Simulation summary

Calculations on an Al atom (bonded to 4 O at 1.71 to 1.78 Å; 3.0 Å from the defect's centre; 5.8 Å into the amorphous Al2O3 from the interface at the Si face (0001) of 4H-SiC) at an O vacancy (charge +2; 2.9 Å into the amorphous Al2O3 from the interface at the Si face (0001) of 4H-SiC) in a stack of Al2O3-covered 4H-SiC(0001) with PBEsol ΔSCF on HSE06 geometries (remark: atoms' shifts narrowly missed their lab check; one small model of the interface; includes a wider rearrangement of the stack; atoms move off their sites; the frozen core made Al's shifts 12% off in test molecules) yield a core-level Al 2p binding-energy shift (relative to the same atom without the defect) of 0.26 eV, an initial-state part of the Al 2p shift (relative to the same atom without the defect) of 0.16 eV and a final-state (screening) part of the Al 2p shift (relative to the same atom without the defect) of 0.10 eV.
Calculations on an O atom (neighbours Ga at 1.81 Å (which has 4 O), Ga at 1.91 Å (3 O), Zn at 1.94 Å (4 O); 3.16 Å from the defect) at an O vacancy (charge 0; the missing O was bonded to 3 Ga; nearest metals Ga at 1.6 Å, Ga at 1.6 Å, Ga at 2.9 Å, Zn at 3.7 Å and Ga at 3.7 Å) in amorphous Ga-Zn oxide (Ga:Zn = 5:1) with LAK ΔSCF on r²SCAN geometries (remark: not checked against measurements; a learned potential made the glass) yield a core-level O 1s binding-energy shift (relative to its element's mean in the defect-free film) of -0.73 eV.
With LAK on r²SCAN geometries, we obtain for an In atom (bonded to 6 O; 3.83 Å from the defect) (the higher in coupling of 2 such) at an O vacancy holding one H (charge +1; as H on metal; the missing O was bonded to 2 In and 1 Zn; nearest metals Zn at 1.9 Å, In at 2.2 Å, In at 2.6 Å, Zn at 2.7 Å and In at 3.3 Å) in amorphous In-Zn-O with In:Zn = 5:1 (remark: such values missed their lab check, which had only other elements; a learned potential made the glass; includes a lasting rearrangement of the glass) a quadrupole coupling C_Q of ¹¹⁵In of 258 MHz.
With harmonic transition-state theory on rev-vdW-DF2, we obtain for the reaction Ir(acac)(CO)2* → Ir(CH3C(O)CC(CH3)O)(CO)2* + H* on Ir(211) precovered with 5.5 H per nm² (1.82 nm² cell, acac: acetylacetonate) (remark: this method missed its lab check on clean surfaces' barriers; the barrier may be far too high, as the path may not begin at the reactant's lowest pose; may be too fast, as any rise to the separated fragments isn't counted) a log10 of the reaction probability per collision from the gas (300 °C, if the layer doesn't block it) of 0.0.
With RPBE//rev-vdW-DF2, we obtain for the reaction MoI4* + Si* → MoI3* + SiI* on Mo/Si-terminated tetragonal MoSi2(110) an activation barrier from the separately adsorbed reactants of 1.00 eV.
Calculations on the removal of one surface atom as AuO(g) on Au(111) + 1.1 O/nm² (adsorbed on the bare surface) (0.87 nm² cell) with RPBE//r²SCAN+rVV10 (remark: not checked against measurements; an upper bound) yield a removal energy (at the easiest site found, with any ligands taken from the surface) of 3.03 eV.
Calculations on Ge at an Si lattice site, negative Frank partial (vacancy type), in Si (Fd-3m) (Burgers vector 1/3⟨111⟩, line along ⟨110⟩, fault plane (111), core structure: 5/7 ring, with every atom fourfold, one defect per 15.4 Å of line) with r2SCAN (remark: this method missed its lab check) yield a binding energy to the dislocation (positive if they attract, charge 0) of 0.13 eV.
Calculations on the reaction Ga(C2H5)3(g) → Ga(C2H5)2* + C2H5* (dissociative adsorption; Ga(C2H5)2 goes to the N atom and C2H5 to the In atom) at two top atoms that face each other across a trough (bare In and bare N) on clean (10-10)-oriented InN surface (1.61 nm² cell) with HSE06-D3(BJ)//r²SCAN+rVV10 (remark: not checked against measurements) yield an adsorption energy before reaction (negative if bound) of -2.38 eV and a reaction energy (from the separated reactants to the product) of -2.62 eV.
With RPBE//rev-vdW-DF2, we obtain for the reaction Pt(acac)2(g) → Pt(s) + 3 C2H4(g) + 4 CO(g) + H2(g) (acac: acetylacetonate) (remark: this method missed its lab check, putting depositions too far uphill) an electronic reaction energy of 4.39 eV, a reaction free energy with each gas at 1 bar (200 °C) of -1.55 eV, a reaction free energy with each gas at 1 bar (300 °C) of -2.63 eV and a reaction free energy with each gas at 1 bar (400 °C) of -3.71 eV.
With r2SCAN, we obtain for a cobalt-on-aluminum substitution in rhombohedral AlLaO3 (net spin 0 μB at charge 0 and 1 μB at charge -1, in a metastable form at charge -1) (remark: a lower electronic state was found; such energies were too low in their lab check) a vertical emission energy if radiative (electron capture at charge 0) of 0.35 eV, a vertical photoionization energy (electron release from charge -1) of 2.73 eV, a vertical emission energy if radiative (hole capture at charge -1) of 1.66 eV and a vertical photoionization energy (hole release from charge 0) of 4.04 eV.
Calculations on an O atom (in O2; bonded to O; accepting an H bond from N) of reacted O3 (split into H2NO (with NH2 from the slab, with no bond to the surface) and O2 (on Si)) on Si3N4(10-10) (β phase, NH2: 4.5 nm⁻², NH: 4.5 nm⁻²) (coverage 0.76 per nm²) with r²SCAN ΔSCF on r²SCAN+rVV10 geometries (remark: its lab check passed, but had no case like this; other products may be lower; less sure, as electrons probably drifted into a level that the hole pulls down) yield a core-level O 1s binding energy (from the vacuum level of the adsorbate-free surface, calibrated to one measured line) of 536.41 eV.
With HSE06, we obtain for the complex formed by an oxygen monovacancy and antisite silicon on the hafnium sublattice in HfSiO4 (I41/amd) (in its lowest form at each charge) (remark: it may have changed its form; not checked against measurements) a change in formation energy at +2% biaxial strain in the (001) plane (charge +2, Fermi level at the valence band top) of 378 meV.
Calculations on isolated Cs atom on defective free-standing ML 1T-ZrS2 (one V_S, upper S sublayer) (where it lands from above) with r²SCAN+rVV10 (remark: this method missed its lab check) yield a height above the sheet's mid-plane of 3.32 Å.
With PBEsol ΔSCF on r²SCAN+rVV10 geometries, we obtain for a surface O atom (bonded to Zr, and to Hf of the adsorbate; accepting an H bond from O; 0.4 Å above the adsorbate-free surface's top heavy atom) beside the adsorbed product of the step O-Hf(NEtMe)3* + H2O → O-Hf(NEtMe)2(OH)* + HNEtMe (earlier: Hf(NEtMe)4 binds at O-H and loses NEtMe as HNEtMe) on monoclinic ZrO2(-111) hydroxylated to 4.5 bridged OH groups/nm² (coverage 0.75 per nm²) (remark: its lab check passed, but had no case like this; the product may have lower forms) a core-level O 1s binding energy (from the vacuum level of the adsorbate-free surface, calibrated to one measured line) of 534.70 eV and a core-level O 1s binding-energy shift (relative to the substrate's own line) of -0.13 eV.
With transition-state theory on RPBE//r²SCAN+rVV10, we obtain for the reaction PH2C(CH3)3(g) → PHC(CH3)3* + H* (dissociative adsorption; PHC(CH3)3 goes to the Ga atom and H to the As atom) at two bonded surface atoms (bare Ga and bare As) on clean (110)-oriented GaAs surface (1.35 nm² cell) (remark: r2SCAN+rVV10 missed its lab check on barriers) a log10 of the rate constant of crossing the barrier in s⁻¹ (from the adsorbed state, 400 °C) of 3.2.
With DD-PBE0 on HSE06 geometries, we obtain for the complex formed by the lithium interstitial and an aluminum-on-silicon substitution in alpha-quartz SiO2 (P3221) (charge +1, spin 1/2, about C1 symmetry, nucleus: O with 1 Si at 1.69 Å and 1 Al at 1.82 Å, with the most spin) (remark: HSE06, which gave the structure, may spread the hole too far) an isotropic ¹⁷O hyperfine coupling a of -63.9 MHz, an axial ¹⁷O hyperfine coupling b (A∥ = a + 2b) of -134 MHz, a quadrupole coupling eQVzz/h of ¹⁷O of -14.9 MHz and a net spin on the atom (in its Voronoi cell) of 0.886 electrons.
With HSE06 ΔSCF on r²SCAN+rVV10 geometries, we obtain for a surface Hf atom (bonded to 6 O, and to C of the adsorbate; 0.8 Å below the adsorbate-free surface's top heavy atom) beside intact adsorbed AlMe3 on HfO2(-111) (monoclinic, clean surface) (coverage 0.76 per nm²) (remark: its lab check passed, but had no case like this; its calibration, in a metal, may not carry over; less sure for a transition metal in a compound) a core-level Hf 4f7/2 binding energy (from the vacuum level of the adsorbate-free surface, calibrated to one measured line) of 21.58 eV.
With LDA, we obtain for an antiparallel heterobilayer of MgBr2 on SnSe2 undergoing interlayer sliding from AbC AcB to AbC BaC (sites lettered from the bottom, anions in capitals, strained to a common lattice) (remark: not checked against measurements; the LDA lacks long-range dispersion) an interlayer binding energy (in AbC AcB stacking) of 8.18 meV/Å².
With r2SCAN, we obtain for a Ga atom (bonded to 4 O; 3.60 Å from the defect) at interstitial H (charge +1; as a hydroxyl; nearest metals Ga at 2.3 Å, In at 2.5 Å, In at 2.5 Å, Ga at 2.6 Å and Ga at 2.8 Å) in amorphous In-Ga-Zn-O (In:Ga:Zn = 1:4:1) (remark: such values missed their lab check; a learned potential made the glass) a quadrupole coupling C_Q of ⁷¹Ga of 11.8 MHz and a field-gradient asymmetry η of 0.77.
With RPBE//rev-vdW-DF2, we obtain for the reaction Ti(N(CH3)2)3(Cp)* → Ti(cyclo[CCHCHCHCH])(N(CH3)2)3* + H* on Si-terminated C54-TiSi2(111) precovered with 8.8 Si per nm² (1.82 nm² cell) (remark: the search may have missed a lower arrangement of the layer; the barrier may be too low, as DFT didn't follow the whole path) an energy of the transition state relative to the gas-phase reactant of 1.81 eV.
With r2SCAN, we obtain for a Zn atom (bonded to 5 O at 1.98 to 2.20 Å) in amorphous In-Ga-Zn-O (In:Ga:Zn = 2:1:3) (defect-free, quenched sample 4) (remark: such values missed their lab check; a learned potential made the glass) a quadrupole coupling C_Q of ⁶⁷Zn of -13.1 MHz and a field-gradient asymmetry η of 0.89.
With DD-RSH-CAM, we obtain for a gold-on-magnesium substitution in CdMg3Te4 (P-43m) (an ordered alloy) (remark: spin-orbit coupling matters here, and is left out; less sure for a partly filled d or f shell; a charge may not be stable; this method missed its lab check) a transition level above valence band (+3/+1) of 0.21 eV and a transition level below conduction band (+3/+1) of 3.14 eV.
With HSE06 ΔSCF on r²SCAN geometries, we obtain for a Ga atom (with a share of the trapped electrons; neighbours O at 1.84, 1.86 and 1.87 Å; nearest metal In at 2.58 Å; 1.82 Å from the defect) at an O vacancy holding one H (charge -1; as H on metal; the missing O was bonded to 1 In and 2 Ga; nearest metals Ga at 1.8 Å, In at 2.1 Å, Ga at 2.1 Å, Ga at 3.4 Å and Ga at 3.6 Å) in amorphous In-Ga-O with In:Ga = 1:5 (remark: not checked against measurements; a learned potential made the glass; metals trap two of the electrons, and in HSE06 such forms are almost never as stable as charge +1; without the cell's charged background, about 0.2 eV higher per unit of positive charge) a core-level Ga 2p binding-energy shift (relative to its element's mean in the defect-free film) of -1.27 eV.
Calculations on the reactant complex of the gas-phase insertion ScCp2Cl + SiF2 → Sc(SiClF2)Cp2 (singlet) with r²SCAN-D4//ωB97X-D3(BJ) (remark: not checked against measurements) yield an enthalpy at 298 K relative to the separated reactants of -106.3 kJ/mol.